compound	space group	case	expt.	method	result
SrTiO3	Amm2	-	SrTiO3 (perovskite): band gap = 3.2 eV (n-type anode, band-gap light photon energy)	GW (G₀W₀@PBE)	computed bandgap energy 3.60 eV
monoclinic SnGe2O6	No. 5	ε_biax = +1.2% in the (001) plane	-	r2SCAN meta-GGA	volume per atom 15.0 A^3/atom